Relaxed structures from a DFT study of the aqueous cleavage of the Zr-N bond of Zr(OH)3-NHZr(OH)3 (a cluster model of the oxidised surface of a nitride of Zr) by acid hydrolysis with H3O⁺; 3 further explicit waters, hydrolysis

They can include metastable forms and fragments. Learned potentials proposed many of the starting structures.

The products' complex (16 H, 1 N, 10 O and 2 Zr atoms, charge +1, singlet), relaxed in B3LYP-D4 in a continuum of water:
29
pbc="F F F"
O 0.816 -0.642 1.429
Zr 1.607 -1.294 -0.581
O 2.464 -1.604 -2.303
O 0.857 0.774 -1.102
N 3.429 0.114 0.042
Zr -2.489 1.319 0.414
O -2.542 3.26 0.635
O -2.396 -0.943 0.15
O -4.422 0.901 0.763
O -0.303 -1.94 -0.982
O -1.153 0.947 1.921
O 2.432 -2.793 0.444
O -1.672 1.258 -1.46
H 0.046 -0.004 1.622
H 2.904 -1.537 -3.156
H -0.118 0.968 -1.296
H 4.305 -0.414 0.085
H -2.572 4.204 0.817
H -2.674 -1.521 0.876
H -5.024 1.574 1.111
H -0.547 -2.204 -1.882
H -1.572 -1.363 -0.278
H 3.591 0.889 -0.608
H 2.37 -3.019 1.382
H -0.883 1.677 2.498
H 3.295 0.533 0.966
H 0.885 -1.25 2.179
H -2.026 0.662 -2.138
H 1.392 1.447 -1.548

The reactants' complex (16 H, 1 N, 10 O and 2 Zr atoms, charge +1, singlet), relaxed in B3LYP-D4 in a continuum of water:
29
pbc="F F F"
O -0.087 -3.495 0.678
Zr 0.857 -1.736 0.589
O 2.447 -2.276 -0.482
O 1.624 0.02 1.345
N -0.182 -0.85 -1.207
Zr -1.005 1.247 -1.297
O 1.606 -2.447 2.672
O -2.785 0.622 -1.938
O -1.488 1.403 0.701
O -1.016 -0.956 1.691
O 1.072 1.81 -0.459
O -1.5 3.512 -1.169
O -0.227 1.828 -3.044
H -0.631 -3.938 1.343
H 3.208 -1.771 -0.8
H 1.487 0.361 2.239
H 0.468 -0.949 -1.995
H 2.366 -2.009 3.088
H -3.533 0.225 -1.471
H -1.19 2.098 1.305
H -1.818 -1.496 1.625
H 1.696 -3.396 2.853
H -0.966 -1.472 -1.433
H 1.804 1.861 -1.093
H 1.37 1.188 0.282
H -1.593 3.963 -0.315
H -1.089 4.145 -1.779
H -1.268 -0.021 1.397
H 0.374 2.53 -3.325
